When Al₃PAsSb [#8] is calculated with DD-RSH-CAM, the calculated bandgap energy is 1.49 eV. When MgHfSe₃ [#148] is calculated with r2SCAN, the calculated bandgap energy is 1.64 eV.